DFT results

Ge_Ga with added H near the a-SiO2/a-InGaZnO4 interface, 2.5 Å into the a-InGaZnO4 from interface 1 by HISS (remark: one site in one model; shallow levels aren't counted) => lowest-formation-energy charge state across the whole amorphous InGaZnO4 band gap 2 e
V_O–H complex near the a-Al2O3/a-InGaZnO4 interface, 5.1 Å into the a-Al2O3 from interface 2 by TASK (remark: one site in one model; shallow levels aren't counted; the passivant doesn't stay bonded at the defect; includes a wider rearrangement of the stack; its depth differs with its charge) => lowest-formation-energy charge state across the whole amorphous InGaZnO4 band gap 3 e